First-principles data

Compound; Symmetry; Method; Remark; Result
tetragonal LiHg2TlS4; I-42m; DFT-PBEsol; -; θD from the mean sound velocity 173.1 K
trigonal Ta2CrSi2C5; P3m1; DFT-HSE06; doubtful: it includes the strain energy of another functional's geometry; formation enthalpy 0.12 eV/atom